According to PBEsol, BaSrTi2O6 [Pm] has a minimum first-shell distance around Sr of 2.669 Å and a longest Sr bond length in the first coordination shell of 2.850 Å. According to PBE, BaSrHf2O6 [Pmm2, #25] (+3% biaxial strain in the (100) plane, other dimensions held) has a minimum first-shell distance around Sr of 2.736 Å and a longest Sr bond length in the first coordination shell of 3.289 Å. At the PBE level, Sr2TiRuO6 [I4/m, #87] (-0.5% biaxial strain in the (100) plane) (remark: doubtful) shows a minimum first-shell distance around Sr of 2.740 Å and a longest Sr bond length in the first coordination shell of 2.819 Å. According to PBE, Sr2HfRuO6 [C2/m, #12] has a minimum first-shell distance around Sr of 2.580 Å and a longest Sr bond length in the first coordination shell of 3.157 Å.